DFT results

compound; method; result
Zn(aminopyrazine)(pyrazine)SiF6 at +0.6% strain; our DFT code (PBE-D4); "free diameter at the neck 3.15 Å; binding of Xe 35.1 kJ/mol"
Cd(fluoropyrazine)(pyrazine)TaOF5; r²SCAN-D4 geometry with van der Waals radii; free diameter at the neck 3.67 Å
pyrazine-bridged coordination polymer [Zn(SiF6)(C4H4N2)2] strained by −1.5%; VASP (PBE-D3); "free diameter at the neck 3.31 Å; binding of CO2 52.1 kJ/mol; binding of C2H2 54.1 kJ/mol; binding of Xe 32.2 kJ/mol"